Calculated properties

ErSF (P4/nmm) by r2SCAN meta-GGA (remark: 4f moments left out) => magnetic moment 0.0 μB/atom
Cu2Ta3PS4 (P-6m2) by DFT-LDA => magnetic moment 0.0 μB/atom
MnP-type iron(III) phosphide (Pnma) by r2SCAN meta-GGA => formation energy -0.5 eV/atom [measured: formation enthalpy = -28 kcal/mol (298 K)]
EuAg5Cd intermetallic (I-4m2), (110) face by RPBE => adsorption energy of H by RPBE 0.03 eV